Au2Ag3In2 (C2/m), (001) surface, 13.1 Å film / PET-MAD-S 1.6 (machine-learned potential) / surface energy γ 0.68 J m-2
(010) Pd2Au3Sn2 surface (C2/m), 5.2 Å slab / DFT-PBEsol / surface energy γ 1.12 J m-2
BaTlSb (P63mc), (10-10) surface, 8.4 Å film / PET-OMat-S (machine-learned potential) / surface energy γ 0.53 J m-2
(101) Tl2WBr6 surface (I4/m), 5.9 Å slab / BEEF-vdW (remark: doubtful: it includes the strain energy of another functional's geometry) / surface energy γ 0.11 J m-2